Computed values

Within optB86b-vdW, KNaO in P3m1, trigonal (remark: doubtful: it includes the strain energy of another functional's geometry) is found to have an energy of mixing ΔE<sub>mix</sub> (reference states: Na<sub>2</sub>O and K<sub>2</sub>O, both in space group P-3m1) of -23.69 meV/atom.
KNa7O4 in P3m1 was studied in B3PW91, where its energy of mixing ΔE<sub>mix</sub> (reference states: Na<sub>2</sub>O and K<sub>2</sub>O, both in space group P-3m1) equals -1.552 meV/atom.